With r2SCAN, we obtain for interstitial I in TiSi2 [Cmcm] (most stable site, I takes a site of Si and pushes that atom out, I next to 6 Ti and 9 Si, host Si displaced off the lattice sites) (remark: rough, from a coarse k-mesh) a relaxation volume of 33.8 Å3.
Calculations on Ge on Al's site next to Si on Al's site in alpha-Al2O3 [R-3c] (in its lowest form at each charge) with r2SCAN (remark: the pair may not be bound; not checked against measurements) yield a relaxation volume (charge state +2, electron reservoir at the VBM) of 0.2 Å3, a relaxation volume for q = +2, E_F at the CBM of 16.1 Å3, a formation energy shift per percent of tensile biaxial (001) strain, q = +2, at E_F = E_V of 164 meV/%, a minimum ∂E_form/∂ε over orientations, uniaxial tension along [100] with lateral relaxation, charge state +2, Fermi level at E_v of 58 meV/% and a max ∂E_form/∂ε for [100] uniaxial stress, tension positive, maximum taken over orientations, charge state q = +2, ε_F = VBM of 58 meV/%.
With HSE06, we obtain for the C(Si)–Na(i) pair in α-quartz silica [P3221] (ground-state structure at each charge state q) (remark: the pair may not be bound; energies and stresses disagree on it; not checked against measurements) a relaxation volume (charge state +2, electron reservoir at the VBM) of -4.2 Å3 and a relaxation volume for q = +2, E_F at the CBM of 29.4 Å3.
With r2SCAN, we obtain for interstitial As in ZrSiO4 [I41/amd] (in the lowest form on its migration path) (remark: a rival form or path lies close; not checked against measurements) a relaxation volume (charge state +3, electron reservoir at the VBM) of 17.6 Å3 and a relaxation volume for q = +3, E_F at the CBM of 30.8 Å3.
Calculations on Mn(i) in ZB gallium arsenide (most stable configuration on the diffusion path) with HSE06 (remark: a rival form or path lies close; the same calculation in r2SCAN missed its lab check) yield a relaxation volume (charge state +1, electron reservoir at the VBM) of 17.3 Å3 and a relaxation volume for q = +1, E_F at the CBM of 36.1 Å3.
With r2SCAN, we obtain for sulfur interstitial migration in tantalum nitride [P-62m] (at the rate-limiting saddle point for three-dimensional migration, S adjacent to 5 Ta and 4 N, host N shifted off the lattice sites, while at equilibrium S replaces one N and pushes it out) (remark: rough, from a coarse k-mesh) a relaxation volume of 21.2 Å3.
Calculations on N on O's site next to a vacancy of O in MgO [Fm-3m] (in the lowest form on its migration path) with PBEsol (remark: a rival form or path lies close; not checked against measurements) yield a relaxation volume (charge state -1, electron reservoir at the VBM) of 7.0 Å3 and a relaxation volume for q = -1, E_F at the CBM of -2.8 Å3.
With HSE06, we obtain for the N(Si)–Se(Si) pair in c-silicon (ground-state structure at each charge state q) a V_rel (q = 0) of -18.2 Å3, a strain derivative of the formation energy in charge state 0 under tensile biaxial strain in the (001) plane of 140 meV/%, a strain derivative of the defect formation energy for uniaxial stress along [110] (tensile strain positive), charge state 0, minimum over defect orientations of -1 meV/% and a strain derivative of the defect formation energy for uniaxial stress along [110] (tensile strain positive), charge state 0, maximum over defect orientations of 132 meV/%.
With DD-r2SCAN, we obtain for interstitial P in Cu2O [Pn-3m] (in the lowest form on its migration path) (remark: a rival form or path lies close; not checked against measurements) a relaxation volume (charge state +1, electron reservoir at the VBM) of 13.9 Å3 and a relaxation volume for q = +1, E_F at the CBM of 17.2 Å3.
With r2SCAN, we obtain for the B(C)–Mg(Si) pair in 4H-silicon carbide (ground-state structure at each charge state q) (remark: not checked against measurements) a relaxation volume (charge state -1, electron reservoir at the VBM) of 11.5 Å3, a relaxation volume for q = -1, E_F at the CBM of 11.1 Å3, a formation energy shift per percent of tensile biaxial (001) strain, q = -1, at E_F = E_V of -214 meV/%, a minimum ∂E_form/∂ε over orientations, uniaxial tension along [100] with lateral relaxation, charge state -1, Fermi level at E_v of -162 meV/% and a max ∂E_form/∂ε for [100] uniaxial stress, tension positive, maximum taken over orientations, charge state q = -1, ε_F = VBM of -47 meV/%.
With r2SCAN, we obtain for Al on Zr's site next to C on O's site in monoclinic ZrO2 [P21/c] (in its lowest form at each charge) (remark: not checked against measurements) a relaxation volume (charge state +1, electron reservoir at the VBM) of -0.6 Å3, a relaxation volume for q = +1, E_F at the CBM of -0.4 Å3, a formation energy shift per percent of tensile biaxial (001) strain, q = +1, at E_F = E_V of -82 meV/% and a strain coefficient of the formation energy for uniaxial stress along [100], tension positive, charge state q = +1, E_F = VBM of -75 meV/%.
With DD-r2SCAN, we obtain for the Be(Ga)–Va(Ga) pair in wurtzite gallium nitride (ground-state structure at each charge state q) (remark: not checked against measurements) a relaxation volume (charge state -2, electron reservoir at the VBM) of -3.0 Å3, a relaxation volume for q = -2, E_F at the CBM of -15.1 Å3, a formation energy shift per percent of tensile biaxial (001) strain, q = -2, at E_F = E_V of 116 meV/%, a minimum ∂E_form/∂ε over orientations, uniaxial tension along [100] with lateral relaxation, charge state -2, Fermi level at E_v of 19 meV/% and a max ∂E_form/∂ε for [100] uniaxial stress, tension positive, maximum taken over orientations, charge state q = -2, ε_F = VBM of 50 meV/%.
With PBEsol, we obtain for Ru(Ta) in rocksalt tantalum carbide [Fm-3m] (remark: not checked against measurements) a relaxation volume of -1.8 Å3, a slope of the defect formation energy versus biaxial strain in the (001) plane (tensile positive) of 63 meV/% and a ∂E_form/∂ε for [100] uniaxial loading with free lateral relaxation, tensile strain positive of 27 meV/%.
Calculations on F(i) in α-beryllium oxide (most stable configuration on the diffusion path) with PBEsol (remark: a rival form or path lies close; not checked against measurements) yield a relaxation volume (charge state +1, electron reservoir at the VBM) of 12.7 Å3 and a relaxation volume for q = +1, E_F at the CBM of 20.4 Å3.
With DD-r2SCAN, we obtain for the Ga(Ge)–N(Ge) pair in diamond-cubic germanium (ground-state structure at each charge state q) a relaxation volume (charge state -2, electron reservoir at the VBM) of -17.0 Å3, a relaxation volume for q = -2, E_F at the CBM of -32.5 Å3, a minimum dE_f/dε over defect orientations for biaxial tensile strain in the (001) plane, q = -2, E_F at the VBM of 91 meV/%, an upper bound over defect orientations of the formation energy change per unit tensile biaxial strain in the (001) plane, charge -2, Fermi level at VBM of 124 meV/%, a minimum ∂E_form/∂ε over orientations, uniaxial tension along [110] with lateral relaxation, charge state -2, Fermi level at E_v of -24 meV/% and a max ∂E_form/∂ε for [110] uniaxial stress, tension positive, maximum taken over orientations, charge state q = -2, ε_F = VBM of 121 meV/%.
With r2SCAN, we obtain for the C(P)–H(i) pair in zincblende indium phosphide (ground-state structure at each charge state q) a V_rel (q = 0) of -7.5 Å3, a strain derivative of the formation energy in charge state 0 under tensile biaxial strain in the (001) plane of 29 meV/%, a strain derivative of the defect formation energy for uniaxial stress along [110] (tensile strain positive), charge state 0, minimum over defect orientations of -1 meV/% and a strain derivative of the defect formation energy for uniaxial stress along [110] (tensile strain positive), charge state 0, maximum over defect orientations of 29 meV/%.
Calculations on Si(Sb) in zincblende gallium antimonide [F-43m] (ground-state structure at each charge state q) with DD-r2SCAN (remark: not checked against measurements) yield a relaxation volume (charge state -1, electron reservoir at the VBM) of -16.4 Å3, a relaxation volume for q = -1, E_F at the CBM of -39.7 Å3, a formation energy shift per percent of tensile biaxial (001) strain, q = -1, at E_F = E_V of 65 meV/% and a strain coefficient of the formation energy for uniaxial stress along [110], tension positive, charge state q = -1, E_F = VBM of 32 meV/%.
Calculations on I(i) in titanium monosilicide [Pnma] (lowest-energy site, I kicks out Si and occupies its site, I coordinated by 7 Ti and 4 Si, host Si displaced off-lattice) with r2SCAN (remark: rough, from a coarse k-mesh) yield a relaxation volume of 30.8 Å3.
With HSE06, we obtain for the Be(La)–Va(La) pair in hexagonal lanthanum oxide (most stable configuration on the diffusion path) (remark: the pair may not be bound; a rival form or path lies close; not checked against measurements) a relaxation volume (charge state -4, electron reservoir at the VBM) of 5.0 Å3 and a relaxation volume for q = -4, E_F at the CBM of 1.6 Å3.
Calculations on Zn on Ga's site next to Zn on Ga's site in beta-Ga2O3 [C2/m] (in its lowest form at each charge) with DD-r2SCAN (remark: the pair may not be bound; not checked against measurements) yield a relaxation volume (charge state -2, electron reservoir at the VBM) of 6.1 Å3, a relaxation volume for q = -2, E_F at the CBM of -8.3 Å3, a formation energy shift per percent of tensile biaxial (001) strain, q = -2, at E_F = E_V of -110 meV/% and a strain coefficient of the formation energy for uniaxial stress along [100], tension positive, charge state q = -2, E_F = VBM of -26 meV/%.
Calculations on Zr(Ga) in CuAu-I ordered In0.5Ga0.5As [P-4m2] (chemically ordered alloy, most stable configuration at every charge state) with r2SCAN (remark: not checked against measurements) yield a relaxation volume (charge state +1, electron reservoir at the VBM) of 14.7 Å3, a relaxation volume for q = +1, E_F at the CBM of 30.1 Å3, a formation energy shift per percent of tensile biaxial (001) strain, q = +1, at E_F = E_V of -116 meV/% and a strain derivative of the defect formation energy, dE_f/dε, for uniaxial tensile stress along [100] (tetragonal cell axes), q = +1, E_F at the VBM of -57 meV/%.
With r2SCAN, we obtain for the Ga(Al)–N(i) pair in 2H-aluminum nitride (ground-state structure at each charge state q) (remark: not checked against measurements) a relaxation volume (charge state +3, electron reservoir at the VBM) of 16.6 Å3, a relaxation volume for q = +3, E_F at the CBM of 36.9 Å3, a formation energy shift per percent of tensile biaxial (001) strain, q = +3, at E_F = E_V of -67 meV/%, a minimum ∂E_form/∂ε over orientations, uniaxial tension along [100] with lateral relaxation, charge state +3, Fermi level at E_v of -27 meV/% and a max ∂E_form/∂ε for [100] uniaxial stress, tension positive, maximum taken over orientations, charge state q = +3, ε_F = VBM of -19 meV/%.
With HSE06, we obtain for the Al(Y)–Zr(Y) pair in cubic yttrium oxide [Ia-3] (ground-state structure at each charge state q) (remark: not checked against measurements) a V_rel (q = 0) of -13.2 Å3.
Calculations on B(i) in zirconium disilicide [Cmcm] (most stable, B replaces an Si atom and kicks it out, 3 Si around B, host Si displaced off lattice sites) with r2SCAN (remark: rough, from a coarse k-mesh) yield a relaxation volume of 3.5 Å3.